DFT results

[r²SCAN] CsTlCu2Cl4 [I222], (100) surface, 7.4 Å film: ionization energy = 5.57 eV